With SCAN, we obtain for tetragonal Al₄AsSb₃ (space group I4̄2m, tetragonal) (remark: without LO-TO splitting) a highest Γ-point phonon frequency of 356 1/cm.